formula; symmetry; functional; avg. Bader charge (Er) [e]; avg. Bader charge (Cu) [e]; avg. Bader charge (Ge) [e]
tetragonal Cu2ErGe2; #139; r²SCAN; 1.64; -0.15; -0.67